Within LAK on r²SCAN geometries, an O atom (of a hydroxyl; neighbours Zn at 2.13 Å (which has 4 O), In at 2.17 Å (5 O), In at 2.39 Å (5 O); H at 1.018 Å; 1.02 Å from the defect) at interstitial H (charge +1; as a hydroxyl; nearest metals In at 2.5 Å, Zn at 2.5 Å, In at 2.7 Å, In at 2.7 Å and Zn at 2.7 Å) in amorphous indium gallium zinc oxide with an atomic ratio of In:Ga:Zn = 1:1:2 (remark: such values missed their lab check; a learned potential made the glass) is found to have a ¹⁷O NMR quadrupolar coupling parameter C_Q of -3.02 MHz and a ηQ of 0.18. Within r²SCAN+rVV10, the reaction O-[C3H9Si]* + Ru(acac)2(CO)2 → O-Ru(acac)(CO)2* + [C3H9Si]acac (Ru(acac)2(CO)2 = bis(acetylacetonato)dicarbonylruthenium) at a full inhibitor layer of (dimethylamino)trimethylsilane (bound by SiMe3(NMe2) + H* → SiC3H9* + C2H7N; 2.8 per nm²), less one molecule per cell, on amorphous SiO2 with 4.1×10¹⁴ OH/cm² (1.45 nm² supercell) (remark: not checked against measurements; a higher saddle may lie on the way; crowded by its periodic images; one patch of a glass that a learned potential made; the slab has a lower form) is found to have an activation energy from the adsorbed state of 3.09 eV. the polar Pca2₁ phase of Hf0.5Zr0.5O2 with 6.25 cat.% Gd and compensating vacancies on 1.56% of O sites ((111)-oriented film at -2% biaxial strain, single Hf15Zr15Gd2O63 special quasirandom structure) was studied in r²SCAN+rVV10, where its effective coordination of O atoms equals 3.4 and its mean interatomic distance from O to its bonded neighbors equals 2.127 Å. Within LAK on r²SCAN geometries, an In atom (neighbours O at 2.05, 2.06, 2.19, 2.26, 2.30 and 2.52 Å; nearest metal In at 3.10 Å; 4.59 Å from the defect) at an O vacancy (charge +1; the missing O was bonded to 2 In and 1 Ga; nearest metals In at 1.9 Å, In at 2.2 Å, Ga at 2.9 Å, Ga at 3.2 Å and Zn at 3.2 Å) in low-density a-InGaZnO4 model with ρ = 5.53 g·cm⁻³ (remark: not checked against measurements; a learned potential made the glass; the isotropic part lacks core polarization; this form is never the stable one in HSE06) is found to have an a_iso(¹¹⁵In) of 26.1 MHz, an A_min(¹¹⁵In) (hyperfine principal value of smallest magnitude) of 25.6 MHz, a principal value of A(¹¹⁵In) with the second-largest magnitude of 26.0 MHz and a ¹¹⁵In hyperfine coupling tensor principal component (largest in magnitude) of 26.8 MHz. antipolar orthorhombic (Pbca) ZrO2 with Y on 12.5% of the cation sites and compensating vacancies on 3.12% of the O sites, with the dopants filling adjacent cation planes in turn, normal to the polar phase's b axis (stress-free, Zr28Y4O62 cell) was studied in PBEsol (remark: not checked against measurements), where its calculated band gap Eg (counting any defect levels) equals 3.7 eV. Within r²SCAN-D4//ωB97X-D3(BJ), gaseous CF3CF=CHF (name: (Z)-1,2,3,3,3-pentafluoropropene) (remark: this method's mean absolute error is over its lab check's limit; the ion is twisted about the double bond; the ion is at best metastable) is found to have an EA_adiab of 0.11 eV. (110) cleavage with Sn replacing Cu atoms at the fracture plane in Cu (copper) (Fm-3m) (Sn areal density 2.77 nm⁻², i.e. 1 per 4 in-plane primitive cells, uncharged cell, interlayer spacing 1.26 Å at the cut) was studied in r2SCAN, where its energy per unit area to pull the two half-crystals rigidly apart by 0.25 Å equals 0.202 J/m^2, its energy per unit area to pull the two half-crystals rigidly apart by 0.45 Å equals 0.525 J/m^2, its energy per unit area to pull the two half-crystals rigidly apart by 0.65 Å equals 0.892 J/m^2, its energy per unit area to pull the two half-crystals rigidly apart by 0.9 Å equals 1.336 J/m^2, its energy per unit area to pull the two half-crystals rigidly apart by 1.4 Å equals 2.082 J/m^2 and its energy per unit area to pull the two half-crystals rigidly apart by 2.2 Å equals 2.762 J/m^2. CH3CH2I* → C2H5* + I* on Ru(0001) was studied in harmonic transition-state theory on rev-vdW-DF2 (remark: this method missed its lab check on barriers; further bonds break past the saddle), where its log10 kf(200 °C) in s⁻¹ equals 12.6, its log10 kf(300 °C) in s⁻¹ equals 12.7, its log10 kf(400 °C) in s⁻¹ equals 12.8, its base-10 logarithm of the per-site reverse rate constant in s⁻¹ at 300 °C and unit coverages equals -1.3 and its common logarithm of the reaction probability per molecule striking the surface from the gas at 300 °C equals 0.0.